{"compound": "ScGa(BO3)2", "space_group": "R-3", "method": "r2SCAN meta-GGA", "heat of formation [eV per atom]": -2.80}